Computed values

## 2H-tungsten diselenide, substitutional S impurity at the Se site
r²SCAN+rVV10 with HSE06 band edges results
only stable charge: 0.00 e

## gas-phase dissociative ionization e⁻ + Sn(tBu)(NMe2) → Sn(NMe2)⁺ + tBu + 2 e⁻
ωB97M-V//ωB97X-D3(BJ) results
remark: not checked against measurements
thermochemical threshold energy at 0 K: 8.23 eV

## Si(100)-(2×1) with every dimer capped by one NH₂ and one H, the NH₂ groups aligned on one side of the row, surface N atom (bonded to H and Si, and to Mo of the adsorbate; donating an H bond to N; 0.1 Å below the adsorbate-free surface's top heavy atom) beside the adsorbed product of the step N-H* + MoO2Cl2 → N-MoO2Cl* + HCl, at a coverage of 0.85/nm²
HSE06 ΔSCF on r²SCAN+rVV10 geometries results
remark: its lab check passed, but had no case like this; the product may have lower forms
core-level N 1s binding energy (from the vacuum level of the adsorbate-free surface, calibrated to one measured line): 402.39 eV

## β-Si3N4(0001) with 6.0 F and 6.0 NH per nm², recoil ejection of NH from the surface, kick 50° from the outward normal at a random open azimuth to the group NH as a whole, which has 2 N-Si bonds to the surface and whose N lies 1.32 Å below the highest atom, 1.50 nm² cell at 0 K, one trajectory after a recoil of 11.63 eV
r²SCAN molecular dynamics results
gain in potential energy (at 106.51 fs): 8.65 eV

## O-deficient orthorhombic Pca2_1 Hf₀.₅Zr₀.₅O₂ with uncompensated vacancies on 6.25% of the O sites, σ = 0, Hf₁₆Zr₁₆O₆₀ SQS (one configuration), monodomain, direction 1 = longest axis, direction 3 = +P defined from the fluorite structure
r2SCAN meta-GGA results
remark: not checked against measurements
elastic constant C11: 362 GPa
elastic constant C22: 370 GPa
elastic constant C33: 322 GPa
elastic constant C23: 115 GPa
elastic constant C13: 106 GPa
elastic constant C12: 147 GPa

## rock salt AlN with Ca on 25% of the cation sites and Zr on 25% of the cation sites, stress-free, one quasi-random Al24Ca12Zr12N48 cell
DFT-LDA results
remark: not checked against measurements
lattice constant a: 4.416 Å

## amorphous multicomponent oxide with In, Ga and Zn cations in a mole ratio of 1:1:4, Zn atom (bonded to 4 O; 3.98 Å from the defect) at an O vacancy holding one H (charge -1; as H on metal; the missing O was bonded to 1 In and 2 Zn; nearest metals Zn at 1.9 Å, Zn at 1.9 Å, In at 2.5 Å, Zn at 3.0 Å and Ga at 3.1 Å)
HSE06 on r²SCAN geometries results
remark: such values missed their lab check; a learned potential made the glass; metals trap two of the electrons, and in HSE06 such forms are almost never as stable as charge +1; includes a lasting rearrangement of the glass
quadrupole coupling C_Q of ⁶⁷Zn: -35.6 MHz

## the gas-phase reaction SiCl3(CH2CH2CH3) + SiH(OSiH3)3 → Si(OSiH3)3(SiCl2(CH2CH2CH3)) + HCl, second reactant: a molecular model of a hydride; surface modeled: silica
ωB97M-V//ωB97X-D3(BJ) results
remark: not checked against measurements
reaction enthalpy at 298 K: 105.4 kJ/mol
Gibbs energy of reaction at 100 °C and 1 bar: 120.8 kJ/mol
Gibbs energy of reaction at 200 °C and 1 bar: 125.1 kJ/mol
Gibbs energy of reaction at 300 °C and 1 bar: 129.2 kJ/mol
Gibbs energy of reaction at 400 °C and 1 bar: 133.3 kJ/mol

## Ga₂O₃(010) (β phase, bare surface), reaction Ga(tfac)* + Htfac(g) → Ga(tfac)2* + H* (on O) (tfac = trifluoroacetylacetonate) at a top Ga atom (originally bonded to 3 O), periodic surface cell, 1.37 nm² in area
r²SCAN+rVV10 results
remark: not checked against measurements; crowded by its periodic images; the surface is metastable, as it has a lower form
reaction energy of the ligand's uptake: -2.83 eV

## Sc-substituted AlN in the layered hexagonal phase, kept flat, with Sc at 29.2% cation-site occupancy, zero pressure, one Al₃₄Sc₁₄N₄₈ SQS
r²SCAN+rVV10 results
volume per cation site: 21.49 Å³
c/a ratio: 1.252

## alpha-germanium, substitutional F impurity
DD-RSH-CAM results
remark: an unsure finite-size correction; not converged with the cell's size; spin-orbit coupling matters here, and is left out; a less sure level; this method missed its lab check
transition level above valence band (0/-1): 0.31 eV
transition level below conduction band (0/-1): 0.40 eV

## antiparallel SnSe₂ bilayer undergoing an interlayer translation from the AbC AcB to the AbC BaC registry, vertical pressure P_z = 8 GPa, site labels in bottom-up order, uppercase anions
optB86b-vdW results
remark: not checked against measurements
lattice constant (fixed at the lone layer's): 3.831 Å
change in the electrostatic potential step (vacuum above minus below): -144.9 mV
switchable 2D polarization (half the magnitude of the change in the vertical dipole per area): 0.642 pC/m
2D elastic constant C11 of one layer: 62.9 N/m
2D elastic constant C12 of one layer: 15.0 N/m

## Σ83 (735)[11-2] symmetric tilt grain boundary in rock-salt MgO
HSE06 hybrid DFT results
remark: from thin grains and few k-points, so it can be tenths of an eV off; the two grains' band edges are offset, which narrows the gap
calculated band gap: 4.47 eV
highest occupied level relative to the bulk valence band maximum: 0.31 eV
lowest empty level relative to the bulk conduction band minimum: -1.44 eV

## V_O in an a-SiO₂ stack with Ru(0001) electrodes on both sides and 1.1 excess O/nm², site coordinated to 2 Ru and 1 Si, 1.8 Å from the electrode's surface plane at interface 2, 10.5×10¹³ cm⁻²
LAK results
remark: one site in one model; only its sign was checked against measurements
shift of the electron barrier (positive if the effective work function rises): 0.32 eV

## aqueous half-reaction [Co(OH)4(H2O)2]⁻ + H⁺ + e⁻ ⇌ [Co(OH)3(H2O)2]⁻ + H2O
r²SCAN-D4/SMD//B3LYP-D4 with 12 explicit outer waters results
remark: the method's mean absolute error on like measurements is 0.30 V
standard reduction potential vs SHE: 0.66 V

## reaction Ru(EtCp)* + O* → Ru* + cyclo[C(CH2CH3)(O)CHCHCHCH]* on Ru(10-15)
r²SCAN+rVV10//rev-vdW-DF2 results
remark: the same calculation in rev-vdW-DF2 missed its lab check; the saddle is only one stage's, and another may be higher; the barrier may be far too high, as the path may not begin at the reactant's lowest pose; DFT didn't follow the whole path
activation barrier from the separately adsorbed reactants: 2.89 eV